PBEsol ΔSCF on r2SCAN+rVV10 geometries run on dried a-SiO2 with strained, exposed Si atoms and 1.4 free OH groups per nm², C atom (bonded to H, N and C) of intact adsorbed pyrrole, coverage 0.69 per nm² (remark: not checked against measurements; one small patch, and a learned potential made the glass; the surface is metastable, as it has a lower form; less sure, as electrons probably drifted into a level that the hole pulls down) finished: core-level C 1s binding-energy shift (relative to C bonded to H, N and C in gaseous pyrrole) = 1.77 eV
PBEsol ΔSCF on r2SCAN+rVV10 geometries run on (2×2)-O/Ru(0001) (0.25 ML, hcp hollow), C atom (in C2H5; bonded to 2 H and C, and to 2 Ru of the surface) of reacted RuCpEt(CO)2 (split into C7H5O2Ru (on Ru) and C2H5 (on Ru)), coverage 0.99 per nm² (remark: not checked against measurements; other products may be lower) finished: core-level C 1s binding-energy shift (relative to C bonded to 2 H, C and Ru in gaseous RuCpEt(CO)2, after adding the adsorbate-free surface's work function) = -0.45 eV
r2SCAN ΔSCF on r2SCAN+rVV10 geometries run on clean RuAl(110) surface, C atom (in CH3; bonded to 3 H, and to 2 Ru of the surface) of reacted SiMe3F (split into C2H6FSi (on Ru) and CH3 (on Ru)), coverage 1.00 per nm² (remark: not checked against measurements; other products may be lower) finished: core-level C 1s binding-energy shift (relative to C bonded to 3 H and Si in gaseous SiMe3F, after adding the adsorbate-free surface's work function) = -1.54 eV, initial-state part of the C 1s shift (relative to C bonded to 3 H and Si in gaseous SiMe3F, after adding the adsorbate-free surface's work function) = 1.83 eV, final-state (screening) part of the C 1s shift (relative to C bonded to 3 H and Si in gaseous SiMe3F, after adding the adsorbate-free surface's work function) = -3.37 eV
r2SCAN ΔSCF on r2SCAN+rVV10 geometries run on clean Mo(110), C atom (bonded to 3 H and In; one of 2 alike) of intact adsorbed InMe3, coverage 0.89 per nm² (remark: not checked against measurements; partly dissociated, with a bond stretched by over 18%; at best metastable, as a reacted form is lower) finished: C 1s binding energy shift with respect to C bound to 3 H and one In in gaseous trimethylindium after addition of the adsorbate-free substrate's work function = -1.78 eV, initial-state part of the C 1s shift (relative to C bonded to 3 H and In in gaseous InMe3, after adding the adsorbate-free surface's work function) = 0.54 eV, final-state (screening) part of the C 1s shift (relative to C bonded to 3 H and In in gaseous InMe3, after adding the adsorbate-free surface's work function) = -2.32 eV
r2SCAN ΔSCF on r2SCAN+rVV10 geometries run on clean m-HfO2(-111), C atom (in C4H12NSi; bonded to N and 3 C) of reacted SiH2(NHtBu)2 (split into C4H12NSi (on Hf and O) and C4H10N (on Hf)), coverage 0.76 per nm² (remark: not checked against measurements; other products may be lower) finished: core-level C 1s binding-energy shift (relative to C bonded to N and 3 C in gaseous SiH2(NHtBu)2) = 0.53 eV, initial-state part of the C 1s shift (relative to C bonded to N and 3 C in gaseous SiH2(NHtBu)2) = 1.53 eV, final-state (screening) part of the C 1s shift (relative to C bonded to N and 3 C in gaseous SiH2(NHtBu)2) = -1.00 eV
PBEsol ΔSCF on r2SCAN+rVV10 geometries run on clean α-Al2O3(0001), C atom (bonded to 3 H and Si; C-Si 1.85 Å; one of 2 alike) of intact adsorbed SiMe3(OMe), coverage 0.73 per nm² (remark: not checked against measurements; at best metastable, as a reacted form is lower) finished: core-level C 1s binding-energy shift (relative to C bonded to 3 H and Si in gaseous SiMe3(OMe)) = -0.29 eV
PBEsol ΔSCF on r2SCAN+rVV10 geometries run on amorphous Si3N4 with 4.3 NH2 and 4.3 NH per nm², C atom (in C2H4O; bonded to H, O and C, and to N of the surface) of reacted MeCHO (inserted into a surface Si-N bond), coverage 0.86 per nm² (remark: not checked against measurements; one small patch, and a learned potential made the glass; the surface is metastable, as it has a lower form; other products may be lower) finished: core-level C 1s binding-energy shift (relative to C bonded to H, O and C in gaseous MeCHO) = -2.97 eV
PBEsol ΔSCF on r2SCAN+rVV10 geometries run on fully OH-functionalized Si(111), one OH per top-layer atom, C atom (in C3H9Si; bonded to 3 H and Si; one of 3 alike) of the adsorbed product of the step O-H* + SiMe3(NMe2) → O-SiMe3* + HNMe2, coverage 0.87 per nm² (remark: not checked against measurements; an idealized termination; the product may have lower forms) finished: C 1s core-level shift relative to C bonded to 3 H and one Si in gas-phase SiMe3(NMe2) = -1.21 eV
r2SCAN ΔSCF on r2SCAN+rVV10 geometries run on bare C54-TiSi2(001), C atom (in C6H7; bonded to 3 C, and to Ti of the surface) of reacted Pt(MeCp)Me3 (split into C3H9Pt (on Si and Ti) and C6H7 (on Ti)), coverage 0.64 per nm² (remark: not checked against measurements; the thin slab distorts; the surface is metastable, as it has a lower form; other products may be lower) finished: core-level C 1s binding-energy shift (relative to C bonded to 3 C and Pt in gaseous Pt(MeCp)Me3, after adding the adsorbate-free surface's work function) = -2.09 eV, initial-state part of the C 1s shift (relative to C bonded to 3 C and Pt in gaseous Pt(MeCp)Me3, after adding the adsorbate-free surface's work function) = -0.02 eV, final-state (screening) part of the C 1s shift (relative to C bonded to 3 C and Pt in gaseous Pt(MeCp)Me3, after adding the adsorbate-free surface's work function) = -2.07 eV
PBEsol ΔSCF on r2SCAN+rVV10 geometries run on clean TiN(100) surface, C atom (bonded to 3 H and C) of intact adsorbed EtCOOH, coverage 0.86 per nm² (remark: not checked against measurements; at best metastable, as a reacted form is lower; the hole is probably overscreened in this small cell; a charge-transfer final state, so the main line may lie higher) finished: C 1s binding energy shift relative to C bonded to 3 H and C in gas-phase propionic acid, after adding the work function of the adsorbate-free surface = -1.40 eV
HSE06 ΔSCF on r2SCAN+rVV10 geometries run on hydroxyl-terminated hexagonal La2O3(0001) with a surface OH density of 10.0 nm⁻², C atom (in C6H18HfN3; bonded to 3 H and N; one of 6 alike) of the adsorbed product of the step O-H* + Hf(NMe2)4 → O-Hf(NMe2)3* + HNMe2, coverage 0.83 per nm² (remark: not checked against measurements; one of several forms of this termination; the surface is metastable, as it has a lower form; the product may have lower forms; a little less sure, as it converged slowly) finished: C 1s XPS peak shift in binding energy, with C bonded to 3 H and one N in vapor-phase Hf(NMe2)4 set to zero = -2.06 eV
r2SCAN ΔSCF run on 4H-SiC, interstitial oxygen complexed with interstitial fluorine, 4H polytype, charge +1, on the C site with 4 Si at 1.88 to 1.90 Å, atom: C with 1 O at 1.40 Å, 1 F at 1.46 Å and 2 Si at 1.87 Å, 1.4 Å from the defect (remark: such values missed their lab check) finished: C 1s binding energy shift with respect to the corresponding site in the pristine bulk = 4.86 eV, C 1s core-level binding energy shift relative to the average over C sites in the perfect crystal = 4.84 eV, initial-state C 1s binding-energy shift with respect to the corresponding site in the pristine crystal = 4.26 eV, final-state contribution to the C 1s core-level shift relative to the same site in the perfect crystal = 0.60 eV
PBEsol ΔSCF on r2SCAN+rVV10 geometries run on bare W(110), C atom (in C8H24N4Ta; bonded to 3 H and N; C-N 1.46 Å) of reacted Ta(NMe2)5 (split into C8H24N4Ta (on W) and C2H6N (on W)), coverage 0.88 per nm² (remark: not checked against measurements; other products may be lower) finished: C 1s core-level shift with respect to C bound to 3 H and N in gaseous PDMAT after adding the adsorbate-free surface's work function = -0.17 eV